Calculated properties

r2SCAN+rVV10 run on β-Si3N4(0001) with 6.0 NH2 and 6.0 NH per nm², surface N atom (bonded to H and Si, and to Si of the adsorbate; donating an H bond to N; 0.1 Å above the adsorbate-free surface's top heavy atom) beside the adsorbed product of the step N-SiH(NMe2)2* + H → N-Si(NMe2)2* + H2 (earlier: SiH(NMe2)3 binds at N-H and loses NMe2 as HNMe2), coverage 0.67 per nm² (remark: the product may have lower forms) finished: bond length d(N-H) = 1.02 Å, bond length d(N-Si) = 1.73 Å, d(N–Si_ads) = 1.72 Å, H···N distance as donor D in D–H···N = 2.16 Å
r2SCAN+rVV10 run on hydroxylated (111) surface of bixbyite-type In₂O₃ with a bridging OH coverage of 3.4 nm⁻², N atom (in C12H33HfN4; bonded to H, 2 C and Hf; donating an H bond to O) of reacted Hf(NEtMe)4 (turned into C12H33HfN4 (with H from the slab, on O)), surface coverage 0.56 nm⁻² (remark: other products may be lower) finished: bond length d(N-H) = 1.05 Å, N-C bond length (min) = 1.48 Å, largest bonded N–C distance = 1.49 Å, bond length d(N-Hf) = 2.35 Å, H···O distance as donor D in D–H···O = 1.74 Å, height h above the top non-H atom of the adsorbate-free slab = 2.0 Å